Simulation summary

Q: What does PBEsol give for a (110) surface slab of YNiCu (~9 Å thick, indexed on the ordered crystal's axes, outermost Cu replaced by Ag)?
A: The nearest-neighbor distance averaged over all atoms is 2.475 Å, the thickness between the outermost atoms is 8.583 Å and the nearest-neighbor distance between a substituted site and the rest of the film is 2.499 Å.